First-principles data

With r²SCAN + transition-state theory, we obtain for interstitial H in amorphous In-Mg-O with an In/Mg atomic ratio of 5/1 (145-atom model no. 6) (remark: a learned potential made the glass; not checked against measurements) a kinetic isotope effect for diffusion, DH/DD, at 100 °C of 2.2, a kinetic isotope effect for diffusion, DH/DD, at 200 °C of 1.9, a kinetic isotope effect for diffusion, DH/DD, at 300 °C of 1.8 and a kinetic isotope effect for diffusion, DH/DD, at 400 °C of 1.6.